Calculated properties

At the GGA-PBEsol level, Al0.75Sc0.25N, layered hexagonal, buckling suppressed by constraint, Hf dopant on 6.25% and compensating V_cation on 2.08% of cation sites (film constrained in plane to the (0001) net of the wurtzite phase, equibiaxial strain -3%, alloy modeled by one Al32Sc12Hf3N48 SQS) (remark: not checked against measurements) shows an energy relative to the wz film of 342.1 meV per formula unit.
According to r²SCAN+rVV10, layered hexagonal (held flat) AlN with Zn on 16.7% of the cation sites and Hf on 16.7% of the cation sites (clamped to the wurtzite phase's (0001) plane at +2% biaxial strain, one quasi-random Al32Zn8Hf8N48 cell) (remark: not checked against measurements) has an energy relative to the wz film of 198.5 meV per formula unit.